First-principles data

With r2SCAN meta-GGA, we obtain for interstitial N at the (110) twin boundary in MnP-type NiSi (2.94 solute atoms per nm²) a minimum N-Si internuclear distance of 1.77 angstrom, a minimum N-Ni internuclear distance of 1.98 angstrom, a net Bader charge of the N solute atom of -2.25 e and a segregation-induced normal expansion of the grain boundary, relative to the undecorated boundary of 0.20 angstrom.
Calculations on N occupying an interstitial site at the (113) twin boundary of C54-structured TiSi2 (1.4 solutes/nm², a < b < c setting) with r2SCAN meta-GGA yield a minimum N-Si internuclear distance of 1.82 angstrom, a minimum N-Ti internuclear distance of 1.99 angstrom, a net Bader charge of the N solute atom of -2.06 e and a segregation-induced normal expansion of the grain boundary, relative to the undecorated boundary of 0.06 angstrom.
With r2SCAN meta-GGA, we obtain for N trapped at a vacancy of Ir in IrSi in Pnma (N next to 3 Si and 1 Ir) a shortest nitrogen-silicon distance of 1.77 angstrom, a shortest nitrogen-iridium distance of 2.19 angstrom and a distance from N to the nearest ideal Ir lattice site (vacant) of 1.23 angstrom.